Within r2SCAN meta-GGA, La3PtAl3Ge2 (space group P-62m, #189) is found to have a mean Bader charge on lanthanum atoms of 1.37 e, a mean Bader charge on platinum atoms of -3.26 e, a mean Bader charge on aluminum atoms of 0.81 e and a mean Bader charge on germanium atoms of -1.65 e.